formula & symmetry & theory & result \\
\hline
Ag2HgNpO6 & P-1 & HSE06 & calculated band gap 0.78 eV \\
Ti3Ir5 & Cmmm & r2SCAN & E$_f$ -0.89 eV/atom \\
Fe$_3$Co$_4$ & #160 & r2SCAN & calculated band gap 0.00 eV \\
LiPbVCl6 & P312 & r2SCAN+U & V$_{zz}$ at the Li nucleus 0.007 ×10²¹ V/m²; (V$_{xx}$ − V$_{yy}$)/V$_{zz}$ at the Li site 0.00; magnitude of the Li quadrupole coupling constant 0.0068 MHz; highest Li NQR frequency 0.0034 MHz; V$_{zz}$ at the Pb nucleus -4.38 ×10²¹ V/m²; (V$_{xx}$ − V$_{yy}$)/V$_{zz}$ at the Pb site 0.00 \\
CsOsTeO$_6$ & #74 & r2SCAN shifted to the HSE06 gap & refractive index n$_a$ at 589 nm 3.90; refractive index n along [010] at λ = 589 nm 2.15; refractive index at 589 nm for light polarized along c 2.41 \\
CaY$_2$HfN$_4$ & #10 & r2SCAN & average Bader volume of Ca 11.0 Å3; average Bader volume of Y 12.8 Å3; average Bader volume of Hf 11.5 Å3; average Bader volume of N 15.5 Å3 \\
Pd$_5$InP & #123 & r2SCAN & ε$_2$ at 0.5 eV excluding the intraband (Drude) term 22; ε$_2$ at 0.75 eV excluding the intraband (Drude) term 40; ε$_2$ at 1 eV excluding the intraband (Drude) term 71; ε$_2$ at 1.25 eV excluding the intraband (Drude) term 43; ε$_2$ at 1.5 eV excluding the intraband (Drude) term 31; ε$_2$ at 2 eV excluding the intraband (Drude) term 24 \\
BaGd2PtO5 & P4/mbm & r2SCAN & ΔE to next VB (same spin) 0.03 eV \\
LaFe$_2$B$_2$ & #139 & r2SCAN & plasma energy 2.74 eV; rms band velocity at the Fermi level 3.02 ×10⁵ m/s; bulk resistivity × electron mean free path 20.4 ×10⁻¹⁶ Ω m²; min. plasma freq. 2.43 eV; max. plasma freq. 2.89 eV; ρ × λ (best axis) 17.9 ×10⁻¹⁶ Ω m² \\
YbRhIn5 & P4/mmm & r2SCAN & G-modulus 38.6 GPa; Young modulus 98.1 GPa; Poisson ratio 0.27; calculated density 8.87 g cm⁻³; bulk modulus −V(∂P/∂V) 71.6 GPa; universal anisotropic index 0.11 \\
Mg$_2$Pd$_3$Cu$_3$ & #47 & r2SCAN & E$_f$ -0.38 eV/atom \\
Sc2InAl & P4/mmm & r2SCAN & magnitude of the In quadrupole coupling constant 229 MHz; highest In NQR frequency 38.2 MHz; V$_{zz}$ at the Al nucleus -2.62 ×10²¹ V/m²; (V$_{xx}$ − V$_{yy}$)/V$_{zz}$ at the Al site 0.00; magnitude of the Al quadrupole coupling constant 9.27 MHz; highest Al NQR frequency 2.78 MHz \\